Computed values

Formula, Space group, System, Method, Remark, Result
"clean arsenic-terminated silicon (001) surface, 2×1", -, "neutral Sb atom on Si's site, lateral cell area of 2.36 nm²", r2SCAN+rVV10, includes a rearrangement of the surface, mean antimony–host bond length in the third atomic layer under a dimer row 2.53 Å
solution equilibrium [Hf(OH)6]^2- + C2H4O3 <=> [Hf(C2H2O3)(OH)4]^2- + 2 H2O with water as the solvent, -, "ligand, in any protonation state: glycolate", ωB97M-V/SMD//B3LYP-D4 with no outer waters, "not checked against measurements, and ωB97M-V/SMD's mean absolute error on binding constants is 9.3 log units", log10 equilibrium constant (25 °C) 14.4; standard Gibbs free energy of reaction at 25 °C -82.1 kJ mol⁻¹
Nb_4 cluster on monolayer MoSe2, -, "most stable cluster geometry obtained, surface reaction not included", DFT (PBEsol), the same calculation in r2SCAN+rVV10 missed its lab check, per-atom dissociation energy of the supported cluster into isolated adatoms 2.22 eV; energy per atom relative to the bulk metal 2.80 eV
H3PO4-promoted Si–O bond cleavage by water in the zirconium silicate cluster SiF3-OZr(OH)3 in aqueous solution, -, "3 additional explicit H₂O, etchant at 1 mol L⁻¹, associative reaction path", ωB97M-V/C-PCM//B3LYP-D4, "this method missed its lab check; includes the metal's uptake of water; the metal may hold too few waters; forms with a further bridge, which can be much lower, were left out", ΔG of the product complex vs. separated reactants (25 °C) -41.6 kJ mol⁻¹
MoSi2, "P6222, no. 180", "C40-type structure, tensile axis [0001], uniaxial stress state", RPBE, "treated as a metal, though r2SCAN gives it a small gap", true stress at 1% tensile strain 3.29 GPa; true stress at 2.5% tensile strain 7.77 GPa; true stress at 5% tensile strain 14.0 GPa; true stress at 7.5% tensile strain 19.0 GPa; true stress at 10% tensile strain 22.7 GPa; true stress at 12.5% tensile strain 25.6 GPa
"SiO2(101) (α-cristobalite, 4.9 single silanols/nm²)", -, "band of the O-H stretch of OH bonded to Si (mixed with the O-H stretch of weakly hydrogen-bonded OH bonded to Si; the lower in wavenumber of 2 such; one mode per cell) at the reacting site before the step La-O-H* + HfCl4 → La-O-HfCl3* + HCl (earlier: LaCp3 binds at O-H and loses Cp as CpH, then H2O replaces the grafted group's Cp with OH, releasing CpH (twice)), A_cell = 1.6 nm²", DFT (PBEsol), "not checked against measurements; other bonds also changed, which the equation doesn't show; rough, from few k-points", IR intensity per cell summed over both in-plane directions 130 km/mol
"Ge(100)-(2×1), with one Cl on each dimer atom, after replacing 3.1 Cl per nm² by F", -, "removal of one surface atom as GeF2(g), 1.28 nm² cell", r2SCAN+rVV10, not checked against measurements; an upper bound, "removal energy at the easiest site found, with any ligands taken from the surface 3.28 eV"
Ge(001)-(2×1) with all other surface sites capped by H, -, "reaction SiH2Cl2(g) → SiH2Cl* + Cl* (dissociative adsorption; SiH2Cl goes to the Ge atom and Cl to the Ga atom) at the two atoms of one dimer (bare Ge and bare Ga), lateral cell area of 2.56 nm²", r2SCAN+rVV10, not checked against measurements, adsorption energy before reaction (negative if bound) -0.51 eV; E(product) − E(separated reactants) -1.19 eV
wurtzite-type Al0.67Sc0.33N(0001) capacitor with Ti-terminated TiN(111) electrodes at zero bias, -, "8 cation planes thick, ordered alloy with zigzag chains of the rarer cation, rock-salt TiN strained to fit the film, abrupt single-domain model, with Hf in place of all the outermost cations at its top interface, polarized away from the top interface", PBEsol on r2SCAN+rVV10 geometries, not checked against measurements; the electrode is strained by up to 5.6%, out-of-plane electric field Ez inside the film (negative if antiparallel to P) 5.5 MV/cm
Mg at the coherent interface of Ir(111) with Ru(0001), -, "one solute atom per 0.77 nm², matched at 1:1 surface cells, rotated by 0°, Ru strained by 0.5% and 0.5%", DFT (r2SCAN), "this method missed its lab check; an idealized interface, with no sites tried inside the Ru; the conductor would break within itself first", "Rice-Wang strengthening energy per solute atom (positive = strengthening, negative = embrittling), solute remaining on the Ru surface 0.05 eV; change in work of separation per unit area (solute on the Ru fracture surface) 0.01 J m-2"
a single F adatom on Zn(0001), -, -, transition-state theory on RPBE with r2SCAN+rVV10's prefactor, the same calculation in r2SCAN+rVV10 missed its lab check on barriers, per-path rate constant for hopping in the lowest-barrier direction at 25 °C 1.2e+11 s⁻¹
hydroxylated alpha-Al2O3 (0001) carrying 15.3 × 10¹⁴ bridging OH/cm², -, "band of the rock of CH2 bonded to C and Zn (one mode per cell) at the reacting site after the step O-SiMe3* + ZnEt2 → O-ZnEt* + SiMe3Et (earlier: SiMe3(NMe2) binds at O-H and loses NMe2 as HNMe2), A_cell = 1.4 nm²", r2SCAN+rVV10, the product may have lower forms, relative contribution of the named vibration to the band 48 %
2D MoS2 monolayer with one top S in 16 removed, -, "etch step Br2(g) → Br (held as an anion, near the surface but with no covalent bond to it) + Br (on 3 Mo) (Br2 breaking its Br-Br bond), 1.40 nm² slab model", HSE06-D3(BJ)//r2SCAN+rVV10, "its k-points omit Γ, so the gap may be too wide; the molecule's bond ends only stretched, and its full parting wasn't followed", "computed band gap of the thin slab with adsorbed products, including surface states 1.56 eV"
gas-phase dissociative electron attachment e⁻ + P(SMe)3 → P(SMe)2⁻ + SMe, -, -, PBE0-D3(BJ)//ωB97X-D3(BJ), not checked against measurements, thermodynamic threshold (T = 0 K) 0.97 eV
non-crystalline SiOₓ of composition x = 1.75 (Si40O70 cell), -, "one H2O molecule, at one cell's bottleneck, in a ring of 10 Si and 9 O atoms, centred 2.03 Å from the nearest atom of the undisturbed glass, closest contact H to O 1.68 Å", transition-state theory on r2SCAN+rVV10, not checked against measurements; the glass is a bond-switching model; may hold only below about 10^3 Pa; uncertain by an order of magnitude or more; a real film may be far more permeable, "log₁₀[P/(mol m⁻¹ s⁻¹ Pa⁻¹)] (that cell, dilute gas, 25 °C) -21.4"
MgO, "Fm-3m, no. 225", "S(i), in the energetically most favorable arrangement on its migration route", DFT (r2SCAN), a rival form or path lies close; not checked against measurements, relaxation volume in charge state 0 30.4 Å³
clean Cu(110), -, "ordered monolayer of the phosphonic acid C12H27O3P (R-PO(OH)2 → RPO3H* + ½ H2, R = dodecyl), 4.46 molecules/nm², 2 per cell", r2SCAN+rVV10 on rev-vdW-DF2 geometries, not checked against measurements; a thicker slab binds a little more weakly, energy of reaction per attached molecule starting from the unfunctionalised substrate and the gas (negative if downhill) -3.34 eV
amorphous In-Zn-O with In:Zn = 1:2, -, "O atom (bonded to 2 In and 2 Zn; 2.94 Å from the defect) at an O vacancy (charge 0; the missing O was bonded to 2 In and 2 Zn; nearest metals Zn at 1.5 Å, Zn at 1.6 Å, In at 2.3 Å, In at 2.6 Å and Zn at 2.9 Å)", DFT (r2SCAN), not checked against measurements; a learned potential made the glass; with the core hole its sign may differ, "ΔEB(O 1s, initial state) with respect to the pristine-film O average 0.23 eV; O 1s binding energy shift without final-state effects, relative to the same atom in the absence of the defect -0.12 eV"
pristine (001) facet of m-HfO2, -, "surface Hf atom (bonded to 4 O, and to N of the adsorbate; 0.7 Å below the adsorbate-free surface's top heavy atom) beside intact adsorbed SiMe2(NMe2)2, 0.95 nm⁻² coverage", PBEsol ΔSCF on r2SCAN+rVV10 geometries, "its lab check passed, but had no case like this; the surface is metastable, as it has a lower form; a bond of the surface opens; less sure for a transition metal in a compound", Hf 4f7/2 binding energy shift relative to the substrate peak 0.15 eV
"F-saturated diamond(100)-(2×1) dimer rows, one F per dimer atom", -, "etch step (*C)2(*CF)CF + F(g) → (*C)2CF2 + *CF• (F• breaking the C-C dimer bond), A = 1.01 nm² per surface cell", HSE06-D3(BJ)//r2SCAN+rVV10 with a CCSD(T) cluster correction, this method missed its lab check on barriers; semilocal DFT tends to lower or remove radicals' barriers, "barrier height measured from the adsorbed state 3.06 eV; energy of the transition state relative to the isolated reactants 3.08 eV; transition-state energy relative to the final state, ETS − EFS 1.45 eV"
"initially bare cubic TaN(100) after substitution of 2.6 N per nm², each by 3 Cl", -, "reaction N(surface) + 3/2 Cl2(g) → 3 Cl(surface) + 1/2 N2(g), A = 0.77 nm² per surface cell", rev-vdW-DF2//r2SCAN+rVV10, not checked against measurements; r2SCAN+rVV10's magnetism here may be an artefact; the starting surface has a lower form, "avg. reaction energy, zero to current coverage -5.83 eV"
Si dangling bond with two Si and one O back bonds near the Si(001)/HfSiO4 interface, -, "0.6 Å into the Si from interface 2, the lower (001) face of Si against HfSiO4, total charge 0, reaction: Si• + H2S → Si-SH + H", HISS, "one path at one site in one model; the bonds that change differ from those named; the released atom ends up bonded, not free; not checked against measurements", ΔETS vs. DB⁰ + H2S(g) 1.53 eV; final-state energy relative to the isolated neutral dangling bond and gas-phase H2S 0.49 eV
amorphous 3:1:2 indium-gallium-zinc oxide, -, "Zn atom (bonded to 4 O; 3.21 Å from the defect) at interstitial H (charge +1; as a hydroxyl; nearest metals Ga at 2.3 Å, In at 2.7 Å, In at 2.7 Å, In at 2.9 Å and In at 2.9 Å)", DFT (r2SCAN), such values missed their lab check; a learned potential made the glass; includes a lasting rearrangement of the glass, ⁶⁷Zn quadrupolar coupling constant C_Q -22.6 MHz; electric-field-gradient (EFG) asymmetry η 0.41
amorphous Ga-Zn oxide (Ga:Zn = 5:1), -, "O atom (bonded to 2 Ga and 1 Zn; 3.76 Å from the defect) at interstitial H (charge +1; as a hydroxyl; nearest metals Ga at 2.4 Å, Ga at 2.5 Å, Ga at 2.7 Å, Ga at 3.1 Å and Ga at 3.4 Å)", LAK on r2SCAN geometries, such values missed their lab check; a learned potential made the glass; includes a lasting rearrangement of the glass, ¹⁷O quadrupole coupling constant (C_Q) 4.93 MHz